Simulation summary

With DFT-r2SCAN, we obtain for V₂Mo₃Zn₈Al₇ in I4/mmm, #139 a cell volume per atom of 14.3 A^3/atom. Calculations on Re₄Os₃Ir₃Al₁₀ in P4mm, #99 with DFT-r2SCAN yield a cell volume per atom of 13.8 A^3/atom.